Computed values

compound  space group  case  functional  remark  energy of formation [eV]
Ba4SrGaAl5  P-6m2  neutral V(Ba) center (14-fold site), 33-atom cell, from the pure elements  GGA-PBEsol  -  1.75
Ti3Ga2N  P4132  neutral V(Ga) center, 24-atom cell, from the pure elements  r²SCAN+SOC  -  2.49
Cs4FeO3  P-1  neutral V(O) center (7-fold site), 32-atom cell, from the pure elements  GGA-PBEsol  -  4.54
Mg3Zn4S7  Cm  neutral V(Mg) center (site 1 of 3), 42-atom cell, from the pure elements  LDA  doubtful: it includes the strain energy of another functional's geometry  6.02
SrCu3Ge2  P63/mmc  neutral V(Ge) center, 36-atom cell, from the pure elements  GGA-PBEsol  doubtful  1.29
Ba5Mg4In4  P-1  neutral V(Ba) center (4-fold site), 26-atom cell, from the pure elements  HSE  doubtful: it includes the strain energy of another functional's geometry  0.89
Ni3In7  Im-3m  neutral In(i) center, 40-atom cell, Ni-rich  PET-OMat-S (machine-learned potential)  -  2.06
Y5AgCu2  I4/mcm  neutral Cu-on-Y antisite (12-fold site), 32-atom cell, from the pure elements  r²SCAN+D3(BJ)  -  1.02
Sc4CSe3  Cmmm  neutral V(Sc) center (13-fold site), 32-atom cell, from the pure elements  r²SCAN+SOC  doubtful: it includes the strain energy of another functional's geometry  3.06
AuAg15In4  P4/mmm  neutral V(Ag) center (site 5 of 6), 40-atom cell, from the pure elements  GGA-PBEsol  -  0.81
Nb6MoSn  Pm-3  neutral Nb(Mo) center, 32-atom cell, from the pure elements  BEEF-vdW  doubtful: it includes the strain energy of another functional's geometry  0.10
Ta2Ni9Al  P4/mmm  neutral Al-on-Ni antisite (site 4 of 4), 48-atom cell, from the pure elements  MACE-MPA-0 (machine-learned potential)  -  0.47
BaPbSn2O6  Pmm2  neutral Ba(i) center, 40-atom cell, from the pure elements  WC  doubtful: it includes the strain energy of another functional's geometry  4.18
NbW3SSe7  Pm  neutral W vacancy (site 1 of 3), 24-atom cell, from the pure elements  optB88-vdW  doubtful: it includes the strain energy of another functional's geometry  3.48
Ti5Al2CN2  R-3m  neutral V(Ti) center (next to 3 N), 40-atom cell, from the pure elements  GGA-PBEsol  -  3.61
strontium disilicide (SrSi2)  R-3m  neutral V(Sr) center, 24-atom cell, Si-rich  r²SCAN+SOC  doubtful: it includes the strain energy of another functional's geometry  1.54
Nb8Mn  I4/mmm  neutral N(i) center, 27-atom cell, Mn-rich  r²SCAN  -  -2.65
Hg2Zn4S5Se  P3m1  neutral S(Hg) center (site 1 of 2), 36-atom cell, from the pure elements  r²SCAN+D3(BJ)-ATM  -  1.87
ScAl4N5  I-4m2  neutral Al(i) center, 50-atom cell, from the pure elements  r²SCAN  -  5.49
FeIr6Pt  P4/mmm  neutral V(Fe) center, 32-atom cell, from the pure elements  rMS-RPBEl  doubtful: it includes the strain energy of another functional's geometry  2.79
Sr3LaFe4O12  Im-3m  neutral C interstitial, 40-atom cell, from the pure elements  mBEEF  doubtful: it includes the strain energy of another functional's geometry  1.77
Be17Hf2  R-3m  neutral Be vacancy (10-fold site), 38-atom cell, Be-rich  r²SCAN+SOC  -  2.06
TiMoAlC  P63mc  neutral Mo vacancy, 32-atom cell, from the pure elements  optB88-vdW  doubtful: it includes the strain energy of another functional's geometry  3.20
Ba5InAl5  P-6m2  neutral H(i) center, 33-atom cell, from the pure elements  HSE  doubtful: it includes the strain energy of another functional's geometry  -0.51
Fr4ClBr3  Pm-3m  neutral Br(i) center, 32-atom cell, from the pure elements  r²SCAN  -  1.15
YPd3Au4  C2/m  neutral Y(Pd) center (next to 8 Au and 4 Pd), 32-atom cell, from the pure elements  r²SCAN  -  -2.50
ScCuIn  P63/mmc  neutral V(In) center, 36-atom cell, from the pure elements  BEEF-vdW  doubtful: it includes the strain energy of another functional's geometry  1.74
In5Al3P3As5  Pm  neutral V(As) center (site 4 of 5), 32-atom cell, from the pure elements  r²SCAN  -  3.78
Zn4S3Te  R3m  neutral V(Zn) center (site 1 of 4), 32-atom cell, from the pure elements  LDA  doubtful: it includes the strain energy of another functional's geometry  2.30
Na2RhF6  P-31m  neutral F interstitial, 27-atom cell, from the pure elements  GGA-PBEsol  doubtful  0.15
RuIn2  P4/mmm  neutral Ru(In) center, 24-atom cell, In-rich  GGA-PBEsol  -  2.31
Ga2AlAs2Sb  Pm  neutral As vacancy (site 2 of 4), 24-atom cell, from the pure elements  GGA-PBEsol  -  3.31